Calculated properties

1. unsupported 6-cation-layer (100) slab cleaved from ferroelectric o-HfO2 (Pca21), polar axis c, with 1 × (O replaced by 2 Cl) on each face per 25 Å² cell: HSE06 on r2SCAN+rVV10 geometries (remark: not checked against measurements) surface energy (mean of both faces, relative to the crystal and free HCl and H2O at 0 K) 1.11 J/m², energy relative to the bulk monoclinic (P21/c) phase and free HCl and H2O at 0 K 363.2 meV per cation, energy of the crystal that it was cut from relative to the bulk monoclinic (P21/c) phase 72.4 meV per cation, energy change from the bare film (per O replaced by 2 Cl, taking up HCl and giving off H2O, negative if favorable) -0.660 eV, magnitude of the difference between its faces' vacuum levels 0.00 eV, change in ionisation energy from the bare film (from the bulk band edge, mean of both faces) 0.60 eV
2. Si (elemental silicon) (Fd-3m), Si-site Bi impurity at the 90-degree Shockley partial dislocation, Burgers vector 1/6⟨112⟩, line along ⟨110⟩, glide plane (111), core structure: glide set, with the double-period reconstruction, one defect per 15.4 Å of line: r2SCAN (remark: this method missed its lab check) binding energy to the dislocation (positive if they attract, Fermi level 0.07 eV above the valence band) 0.49 eV, binding energy to the dislocation (positive if they attract, Fermi level 0.59 eV above the valence band) 0.49 eV
3. clean ruthenium (0001) surface, reaction CCTBA → C12H9Co2O6* + H* (by C-H scission; CCTBA = dicobalt hexacarbonyl tert-butylacetylene), 1.01 nm² cell, gas at 10 Pa: transition-state theory on r2SCAN+rVV10 (remark: this method missed its lab check on sticking probabilities) log10 of the reverse rate constant in s⁻¹ (250 °C) 5.4, log10 of the reaction probability per collision (250 °C) 0.0
4. amorphous indium gallium zinc oxide (In:Ga:Zn = 3:2:1 in atomic ratio) with interstitial chlorine, at a site where it rests at charge -1 as a chloride ion, with Cl bonded to Ga at 2.44 Å, In at 2.55 Å, In at 2.69 Å, Fermi level at the conduction band minimum, against ½Cl2: DD-PBE0 (remark: a learned potential made the glass; not checked against measurements; one site in one model) formation energy (charge -1) -0.60 eV
5. β-Si3N4 (0001) facet functionalized with NH2 at 6.0/nm² and NH at 6.0/nm², C atom (in C3H12HfN3; bonded to 3 H and N) of the adsorbed product of the step N-Hf(NH2)(NEtMe)2* + NH3 → N-Hf(NH2)2(NEtMe)* + HNEtMe (earlier: Hf(NEtMe)4 binds at N-H and loses NEtMe as HNEtMe, then NH3 replaces the grafted group's NEtMe with NH2, releasing HNEtMe), coverage 0.67 per nm²: HSE06 ΔSCF on r2SCAN+rVV10 geometries (remark: its lab check passed, but had no case like this; the product may have lower forms) core-level C 1s binding energy (from the vacuum level of the adsorbate-free surface, calibrated to one measured line) 289.47 eV
6. Si-O bond breaking by HF + H3O⁺ (aqueous, SiO_xN_y cluster model Si(NH2)3-OSiH3), 3 further explicit waters, etchant at 1 mol/L, its parts already together, associative path: LC-ωPBE-D3(BJ)/SMD//B3LYP-D4 (remark: this method missed its lab check; the change with temperature is unreliable; probably overstates the barrier, as another protonated group would leave first) log10 of the Eyring rate per bond in s⁻¹ (80 °C, 1 mol/L of preassociated etchant) -2.5
7. H2S/zb-ZnS(110) (one molecule per top-layer Zn, 1/3 dissociated into SH and H), band of the torsion of SH2 bonded to Zn (2 modes per cell), 1.2 nm² cell: r2SCAN+rVV10 (remark: not checked against measurements) infrared intensity (per cell, field normal to the surface) 6.2 km/mol
8. Al2O3/Ge(001) stack, mean line of the regular Al atoms inside the amorphous Al2O3 in a stack: PBEsol ΔSCF on HSE06 geometries (remark: one small model of the interface) core-level Al 2p binding energy (from the valence band maximum of Ge, calibrated to one measured line) 74.59 eV
9. organosilicate glass (SiCOH) with 25% of its bridges as Si-CH2-Si (Si32C16O48H32 model), one Ar atom, at one cell's lowest site, centred 2.8 Å from the nearest atom of the undisturbed glass, closest contact Ar to H 2.83 Å: PBE0-D3(BJ) on r2SCAN+rVV10 geometries (remark: not checked against measurements; the glass is a bond-switching model) solution energy (from the free gas, negative if bound) -0.24 eV
10. AlCl3 adsorbed on fluorinated bixbyite In2O3(111) with 10.1 F per nm², coverage 0.56 per nm², intact: r2SCAN+rVV10 (remark: not checked against measurements; one of several forms of this termination; counts from the monomer, though the vapour can be largely dimers; a bond of the surface opens) adsorption energy (negative if bound) -2.88 eV
11. alpha-quartz SiO2 (P3221), interstitial B, charge -1: r2SCAN Bader charge of O (mean over 3 atoms 3.1 Å from the defect's centre) -1.62 e, Bader charge of O (one atom 3.4 Å from the defect's centre) -1.62 e, Bader charge of Si (one atom 3.5 Å from the defect's centre) 3.23 e, Bader charge of O (mean over 2 atoms 3.6 Å from the defect's centre) -1.62 e, Bader charge of O (one atom 4.1 Å from the defect's centre) -1.60 e, Bader charge of Si (one atom 5.5 Å from the defect's centre) 3.23 e
12. cyclo[CCHCCHCH] adsorbed on N-terminated ε-TaN(10-11): rev-vdW-DF2 shortest bond from adsorbate C to surface Ta 2.06 Å, longest C-C bond length within the adsorbate 1.54 Å, longest C-H bond length within the adsorbate 1.10 Å